First-principles data

YZr5 (#38) | r²SCAN | elastic stiffness C11 151 GPa | elastic stiffness C12 52.4 GPa | elastic stiffness C13 49.8 GPa | elastic stiffness C22 149 GPa | elastic stiffness C23 46.7 GPa | elastic stiffness C33 141 GPa
SrMgAu2Al (#119) | r²SCAN | bare intraband plasma frequency ħω_p 5.48 eV | smallest principal Drude plasma energy ħω_p 4.50 eV | position of the lowest plasmon resonance 8.66 eV | LSPR quality factor −ε′/ε″ (λ = 633 nm) 1.6 | solar energy absorption of an opaque layer 27 % | T_lum (film thickness 10 nm) 36 %